Calculated properties

When WSnS4 (space group Imma) (+0.5% uniaxial strain along [010]) is calculated with r2SCAN, the maximum distance from Sn to its first-shell neighbors is 2.642 Å and the average transverse strain is -0.099 %.

We ran PBEsol on FeCoPt (space group I4mm, tetragonal) and found that its electronic density of states near the Fermi level (within about 0.2 eV) is 1.141 states/eV per atom, its mean magnitude of the group velocity on the Fermi surface is 2.939 10⁵ m/s, its spin polarization P close to the Fermi level is -57.19 % and its largest local spin magnetic moment μ$_{spin}$ is 2.724 μB.